* AgZn2AlO4 in I-42m: r2SCAN electron mass (in the ab plane) 0.29 m_e, electron mass (along c) 0.27 m_e
* C12H44Cl6N6O4 in P-1: r2SCAN+rVV10 electron mass (at 17° from [1−10]) 1.1 m_e, electron mass (at 8° from [110]) 1.2 m_e, electron mass (at 17° from the normal to the ab plane) 3.9 m_e
* (ClO2)NbF6 in Pmmn: r2SCAN+rVV10 electron mass (along a) 3.4 m_e, electron mass (along c) 42 m_e, electron mass (along b) 46 m_e
* LaAuO2 in Immm: r2SCAN electron mass (along a) 0.30 m_e, electron mass (along b) 0.67 m_e, electron mass (along c) 8.5 m_e
* Cs2HfO3 in Cmcm: r2SCAN electron mass (along a) 0.62 m_e, electron mass (along c) 0.63 m_e, electron mass (along b) 3.7 m_e
* IBrCl in P1: r2SCAN+rVV10 electron mass (at 6° from [01−1]) 4.2 m_e, electron mass (at 19° from [111]) 9.7 m_e, electron mass (at 32° from [1−10]) 19 m_e
* n = 2 Ruddlesden–Popper phase SrPr2Al2O7: r2SCAN electron mass (in the ab plane) 0.54 m_e, electron mass (along c) 0.82 m_e
* NaMnBi in P4/nmm: r2SCAN+rVV10 electron mass (in the ab plane) 1.1 m_e, electron mass (along c) 1.1 m_e
* CsSrVBr6 in P312: r2SCAN+U+rVV10 electron mass (in the ab plane) 12 m_e, electron mass (along c) 12 m_e
* C12H23BrO3 in P-1: r2SCAN+rVV10 electron mass (along a) 0.72 m_e
* Ba2CaAl2Sb4 in C2/m: r2SCAN+rVV10 electron mass (along b) 0.11 m_e, electron mass (at 2° from c) 0.82 m_e, electron mass (at 2° from the normal to the bc plane) 1.7 m_e
* Li4TaVO6 in C2: r2SCAN+U electron mass (at 4° from [101]) 2.4 m_e, electron mass (along b) 3.8 m_e, electron mass (at 4° from [10−1]) 11 m_e
* Tl2CeAg2S4 in C2/m: r2SCAN+rVV10 electron mass (along b) 16 m_e
* C20H28Na2O26Zn in C2/m: r2SCAN+rVV10 electron mass (along a) 2.2 m_e, electron mass (along b) 37 m_e
* TiGe2F8 in C2/m: r2SCAN+U+rVV10 electron mass (at 6° from a) 11 m_e, electron mass (along b) 18 m_e, electron mass (at 6° from the normal to the ab plane) 24 m_e
* ZnMoO4·H2O in C2/c: r2SCAN electron mass (along b) 1.5 m_e, electron mass (at 11° from the normal to the ab plane) 1.6 m_e, electron mass (at 11° from a) 1.8 m_e
* KNaGeF6 in Pnma: r2SCAN electron mass (along b) 0.64 m_e, electron mass (along a) 0.66 m_e, electron mass (along c) 0.69 m_e
* Rb2AlHF4 in P4/mmm: r2SCAN electron mass (in the ab plane) 0.98 m_e, electron mass (along c) 1.9 m_e
* MnCr(PO4)2 in P21/m: r2SCAN+U electron mass (along b) 1.2 m_e, electron mass (along a) 15 m_e
* Rb4Dy3NpS8 in R-3m: r2SCAN+rVV10 electron mass (in the ab plane) 0.48 m_e, electron mass (along c) 0.72 m_e
* olivine LiCdPO4: r2SCAN electron mass (along a) 0.43 m_e, electron mass (along b) 0.43 m_e, electron mass (along c) 0.58 m_e
* Rb2BiHBr6 in Cm: r2SCAN+rVV10 electron mass (at 6° from c) 0.38 m_e, electron mass (along b) 3.4 m_e, electron mass (at 6° from the normal to the bc plane) 4.3 m_e
* SrHf(PO4)2 in C2/c: r2SCAN electron mass (along b) 1.6 m_e, electron mass (at 9° from the normal to the ab plane) 6.8 m_e, electron mass (at 9° from a) 8.0 m_e
* Ac2(CN2)S2 in C2/m: r2SCAN electron mass (at 7° from the normal to the bc plane) 0.90 m_e, electron mass (along b) 1.1 m_e, electron mass (at 7° from c) 2.5 m_e